Calculated properties

formula, space group, case, theory, work function [eV]
ScTiNi2Sn2, R3m, "(10-11) surface, ending in Ni over Sn", DFT (r2SCAN), 4.18
europium(II) fluoride (EuF2), #225, "(111) slab, outermost layer F, subsurface Eu", DFT (r2SCAN), 1.62
CaRu2Al10, #63, "(111) slab, outermost layer Ca0.5Al (out of CaAl), subsurface Al", DFT (r2SCAN), 3.92
ErFe2Ge2, #139, "(001) slab, outermost layer Ge, subsurface 2 Fe", DFT (r2SCAN), 4.60
Ce5Tl3, #140, "(101) slab, outermost layer Tl, subsurface Ce", DFT (r2SCAN), 3.27
SrPdGa3, Cmcm, "(101) surface, ending in Ga over SrPdGa", DFT (r2SCAN), 3.79
NiSbF, #59, "(010) slab, outermost layer half a plane of NiSbF, subsurface NiSbF", DFT (r2SCAN), 4.96
Sr2Ir4AlSi3, #115, "(001) slab, outermost layer Sr, subsurface Ir", DFT (r2SCAN), 2.11
Fe3Co4Ge2, #164, "(10-10) slab, outermost layer FeCoGe, subsurface FeCo2", DFT (r2SCAN), 4.48
Th2Pd2In, #127, "(100) slab, outermost layer Pd, subsurface Th", DFT (r2SCAN), 3.82
B2 RuGa, -, "(110) slab, outermost layer RuGa, subsurface RuGa", DFT (r2SCAN), 4.73
SnTaS2, P63/mmc, "(10-11) surface, ending in S over S and Ta", DFT (r2SCAN), 4.76
DyB2C2, P4/mbm, "(001) surface, ending in B2C2 over Dy", DFT (r2SCAN), 5.59
barium disilicide (BaSi2), #191, "(10-11) slab, outermost layer Si, subsurface Ba", DFT (r2SCAN), 3.12
Li2MgIr, #215, "(100) slab, outermost layer 2 Li, subsurface 2 Ir", DFT (r2SCAN), 3.57
NdPt5, #191, "(10-11) slab, outermost layer half a plane of Pt, subsurface Pt and NdPt2", DFT (r2SCAN), 4.79
Co2IrO6, P42/mnm, "(101) surface, ending in O over Co, O and O", r²SCAN+U, 5.72
ErAgPb, #189, "(10-10) slab, outermost layer Pb, subsurface Er", DFT (r2SCAN), 4.23
Sr2GdO4, Pbam, "(010) surface, ending in Sr over O", DFT (r2SCAN), 3.63
Ag3VSe3S, #160, "(02-21) slab, outermost layer V, subsurface S", r²SCAN+rVV10, 4.91
Sr3CaIr2O9, #14, "(101) slab, outermost layer 3 O, subsurface CaIr2", DFT (r2SCAN), 4.42
Ir2Si, #62, "(101) slab, outermost layer Ir, subsurface Si", DFT (r2SCAN), 5.03
FeSi-type AuBe, -, "(100) slab, outermost layer AuBe, subsurface AuBe", DFT (r2SCAN), 4.75
MgRh6As4, #187, "(10-10) slab, outermost layer Mg, subsurface 2 Rh", DFT (r2SCAN), 3.93
In3Se2, Fdd2, "(101) surface, ending in In over Se", r²SCAN+rVV10, 4.49
Sr14Al8Ge3, #148, "(10-11) slab, outermost layer half a plane of Sr, subsurface Sr", DFT (r2SCAN), 2.70
SmCu4Ag, #216, "(100) slab, outermost layer Ag, subsurface 2 Cu", DFT (r2SCAN), 4.25
InAsS, P21/m, "(001) surface, ending in S over In", r²SCAN+rVV10, 5.17
MnGa3, #136, "(111) slab, outermost layer 2 Ga, subsurface Mn", DFT (r2SCAN), 4.38
Mo2Cr3C2, #12, "(010) slab, outermost layer Mo2Cr3C2, subsurface Mo2Cr3C2", DFT (r2SCAN), 4.05
SmCuSi, #194, "(10-10) slab, outermost layer 2 Sm, subsurface CuSi", DFT (r2SCAN), 2.69
Ag2NiCr3Se8, #166, "(10-11) slab, outermost layer half a plane of Cr, subsurface Ag", DFT (r2SCAN), 4.69